Calculated properties

When Mg6WO8 (space group No. 225) is calculated with MACE-MPA-0 (machine-learned potential), the Hill-averaged shear modulus GH is 74.90 GPa, the E_Hill is 188.2 GPa, the C11 is 203.2 GPa, the C12 is 91.68 GPa, the C44 is 91.25 GPa and the Poisson's ratio (Hill) is 0.257.
We ran r2SCAN meta-GGA on Cd2SeTe (space group R3m) and found that its Hill-averaged shear modulus GH is 14.66 GPa, its E_Hill is 39.67 GPa, its C11 is 69.28 GPa, its C12 is 35.02 GPa and its C13 is 31.09 GPa.
When TlRuCrO6 (space group P312) is calculated with SevenNet-0 (machine-learned potential), the Hill-averaged shear modulus GH is 13.78 GPa, the E_Hill is 39.09 GPa, the C11 is 153.0 GPa, the C12 is 103.0 GPa, the C13 is 53.23 GPa and the C33 is 75.02 GPa.
When RbLiTiF6 (space group P312) is calculated with vdW-DF-C09, the Hill-averaged shear modulus GH is 13.11 GPa, the E_Hill is 34.57 GPa, the C11 is 56.96 GPa, the C12 is 27.03 GPa and the C13 is 21.19 GPa.